Simulation summary

- orthorhombic PaTe3 (Cmcm, #63): rev-vdW-DF2 enthalpy of formation -0.70 eV atom⁻¹